DFT results

CaPtAl<sub>2</sub>(11-20) slab (space group R3m), film thickness 8.6 Å
functional: r²SCAN
mean distance to the nearest neighbour: 2.597 Å
distance between the film's outermost nuclei: 6.918 Å
shortest distance between two atoms: 2.462 Å